(001) CoZr₂Si₂ surface (space group C2/m), 8.2 Å thick film / r²SCAN+rVV10 / WF: 3.37 eV
RuIr4Co3 (space group P4/mmm), (110) surface, 5.6 Å film / PBEsol / WF: 5.27 eV